Calculated properties

4-atom Ir cluster on α-cristobalite SiO2(101) with 4.9 F per 100 Å², most stable structure that is 3D or stands on the surface / r²SCAN+rVV10 / shortest intracluster Ir–Ir distance 2.28 angstrom / shortest bond length to surface O 2.09 angstrom / net atomic charge summed over the cluster, Bader method 0.05 e / sum of the Hirshfeld spin moments of the cluster atoms 4.0 μB / binding energy of the cluster to the surface, relative to the free cluster in the same frozen geometry (positive if bound) 1.01 eV
Ir_2 on clean β-Si3N4(0001), most stable structure that is 3D or stands on the surface / r²SCAN+rVV10 (remark: the surface is metastable, as it has a lower form) / shortest intracluster Ir–Ir distance 2.28 angstrom / shortest bond length to surface N 2.06 angstrom / net atomic charge summed over the cluster, Bader method -0.13 e / sum of the Hirshfeld spin moments of the cluster atoms 3.8 μB / binding energy of the cluster to the surface, relative to the free cluster in the same frozen geometry (positive if bound) 4.72 eV
iridium cluster (n = 2) on a graphene support, lowest-energy structure lying parallel to the surface / r²SCAN+rVV10 / shortest intracluster Ir–Ir distance 2.31 angstrom / shortest bond length to surface C 2.14 angstrom / net atomic charge summed over the cluster, Bader method 0.20 e / sum of the Hirshfeld spin moments of the cluster atoms 1.8 μB / binding energy of the cluster to the surface, relative to the free cluster in the same frozen geometry (positive if bound) 1.25 eV
a 4-atom Ir cluster on hydroxylated α-Al2O3(0001), with 15.3 bridging OH per nm², lowest flat-lying form / r²SCAN+rVV10 (remark: the flat form isn't level) / shortest intracluster Ir–Ir distance 2.36 angstrom / shortest bond length to surface O 2.11 angstrom / net atomic charge summed over the cluster, Bader method -0.12 e / sum of the Hirshfeld spin moments of the cluster atoms 3.9 μB / binding energy of the cluster to the surface, relative to the free cluster in the same frozen geometry (positive if bound) 3.17 eV
clean ZrN(100) surface with an adsorbed Ir_2 cluster, lowest-energy structure lying parallel to the surface / r²SCAN+rVV10 / shortest intracluster Ir–Ir distance 2.64 angstrom / shortest bond length to surface N 1.97 angstrom / net atomic charge summed over the cluster, Bader method -1.56 e / sum of the Hirshfeld spin moments of the cluster atoms 0.6 μB / binding energy of the cluster to the surface, relative to the free cluster in the same frozen geometry (positive if bound) 9.04 eV
clean TiN(100) surface with an adsorbed Ir_5 cluster, lowest-energy structure lying parallel to the surface / r²SCAN+rVV10 / shortest intracluster Ir–Ir distance 2.50 angstrom / shortest bond length to surface N 1.97 angstrom / net atomic charge summed over the cluster, Bader method -1.79 e / sum of the Hirshfeld spin moments of the cluster atoms 1.2 μB / binding energy of the cluster to the surface, relative to the free cluster in the same frozen geometry (positive if bound) 12.32 eV
Ir_5 cluster on a 1T-PtSe2 monolayer, most stable structure that is 3D or stands on the surface / r²SCAN+rVV10 (remark: the program warned about an electronic state) / shortest intracluster Ir–Ir distance 2.40 angstrom / shortest bond length to surface Se 2.39 angstrom / net atomic charge summed over the cluster, Bader method 0.14 e / sum of the Hirshfeld spin moments of the cluster atoms 0.8 μB / binding energy of the cluster to the surface, relative to the free cluster in the same frozen geometry (positive if bound) 7.65 eV
clean TiC(100) surface with an adsorbed Ir_4 cluster, most stable structure that is 3D or stands on the surface / r²SCAN+rVV10 / shortest intracluster Ir–Ir distance 2.45 angstrom / shortest bond length to surface C 1.90 angstrom / net atomic charge summed over the cluster, Bader method -0.77 e / sum of the Hirshfeld spin moments of the cluster atoms 2.6 μB / binding energy of the cluster to the surface, relative to the free cluster in the same frozen geometry (positive if bound) 11.17 eV